crystal & symmetry & case & functional & result \\
\hline
CaCd2As2 & P-3m1 & - & GW (G0W0@PBE) & computed direct gap E_g,dir 0.608 eV \\
Sc4C3N & Pm-3m & - & PBEsol & compression modulus 175 GPa \\
PbMgSSe & P-6m2 & cell parameters taken from PbCdSSe & PBE+D3(BJ) & ⟨d_NN⟩ 2.588 angstrom; average nearest-neighbor distance at the 4-coordinate Mg site 2.682 angstrom \\
Mg2Zn3O5 & Imm2 & +0.5% equibiaxial strain in (001) & MACE-MPA-0 (machine-learned potential) & ΔE vs. the undeformed cell 0.207 meV per atom; average in-plane stress (σ_xx + σ_yy)/2 (tensile > 0) 0.532 GPa \\
Ni2GeSi & P21/m & pressurized to 7.5 GPa & MS2 & near-Fermi-level density of states (DOS, window half-width ≈ 0.2 eV) 0.260 states/eV per atom \\
Cd2Zn2S3Se & P3m1 & - & PBEsol & ΔE_f -0.67 eV/atom \\
Al3NPSb & Cm & - & r2SCAN & near-Fermi-level density of states (DOS, window half-width ≈ 0.2 eV) 0.131 states/eV per atom \\
Sr2OI2 & Cmmm & - & HSE06@PBE & computed direct gap E_g,dir 3.638 eV \\